Calculated properties

optB88-vdW predicts that Ge$_{3}$Si (space group Pmc2$_{1}$, No. 26) has a calculated E$_{gap}$ (HOMO-LUMO) of 0.095 eV.
r2SCAN gives a neutral F vacancy (next to 2 Li and 1 Mn) in Li2MnF5 (space group C2/c) (32-atom cell) a calculated E$_{gap}$ (HOMO-LUMO) of 0.425 eV.
HISS gives W substituting for Ge in rutile GeO2 (space group P42/mnm) (1 in 16) a calculated E$_{gap}$ (HOMO-LUMO) of 2.200 eV, a total spin magnetic moment of the cell of 2 μB and a maximum local spin moment of 1.083 μB.
DD-r²SCANH predicts that Cd$_{\mathrm{i}}$ (q = 0) in MgCd$_{2}$ZnSe$_{4}$ (space group P$\bar{4}$2m, No. 111) (32-atom supercell) has a calculated E$_{gap}$ (HOMO-LUMO) of 1.554 eV.
vdW-DF predicts that As$_{\mathrm{Sb}}$ in In$_{4}$P$_{3}$Sb (space group Amm2, No. 38) (substitution level 1/4) has a calculated E$_{gap}$ (HOMO-LUMO) of 0.026 eV.
r2SCAN gives BaIrAlO$_{6}$ (space group P312, No. 149) a calculated E$_{gap}$ (HOMO-LUMO) of 0.000 eV.
HSE06 predicts that Al$_{\mathrm{Sn}}$ in tin monotelluride (space group Pnma, No. 62) (substitution level 1/16) has a calculated E$_{gap}$ (HOMO-LUMO) of 0.000 eV.
HSE06 predicts that Li substituting for Hg in HgZn2SSe2 (space group P3m1) (1 in 4) has a calculated E$_{gap}$ (HOMO-LUMO) of 0.000 eV.
r²SCAN0 predicts that H$_{\mathrm{i}}$ (q = 0) in ScPbIO$_{6}$ (space group P312, No. 149) (27-atom supercell) has a calculated E$_{gap}$ (HOMO-LUMO) of 2.513 eV, a total spin magnetic moment of the cell of 1 μB and a maximum local spin moment of 0.198 μB.
HSE06+D3(BJ) gives Br$_{\mathrm{Se}}$ (site 3 of 4) in W$_{3}$MoS$_{2}$Se$_{4}$Te$_{2}$ (space group P3m1, No. 156) (substitution level 1/12) a calculated E$_{gap}$ (HOMO-LUMO) of 0.000 eV and a maximum local spin moment of 0.270 μB.
PBEsol gives In2Al2AsSb3 (space group Pm) a calculated E$_{gap}$ (HOMO-LUMO) of 0.000 eV.
DD-PBE0 predicts that Br substituting for O (site 2 of 5) in Li4MoO5 (space group P-1) (1 in 20) has a calculated E$_{gap}$ (HOMO-LUMO) of 3.010 eV and a total spin magnetic moment of the cell of 1 μB.
LDA predicts that Ir$_{\mathrm{Si}}$ in C40 chromium disilicide (space group P6$_{2}$22, No. 180) (substitution level 1/18) has a calculated E$_{gap}$ (HOMO-LUMO) of 0.000 eV.
HSE06 predicts that Ga$_{\mathrm{Zn}}$ (site 3 of 4) in BeZn$_{4}$Te$_{5}$ (space group R3m, No. 160) (substitution level 1/16) has a calculated E$_{gap}$ (HOMO-LUMO) of 0.000 eV.
r2SCAN predicts that Ba$_{4}$NiSbO$_{8}$ (space group Cmmm, No. 65) has a calculated E$_{gap}$ (HOMO-LUMO) of 0.477 eV.
DD-r²SCANH predicts that Sb$_{\mathrm{Pb}}$ in MgPbBr$_{4}$ (space group P2/m, No. 10) (substitution level 1/4) has a calculated E$_{gap}$ (HOMO-LUMO) of 2.379 eV, a total spin magnetic moment of the cell of 1 μB and a maximum local spin moment of 0.416 μB.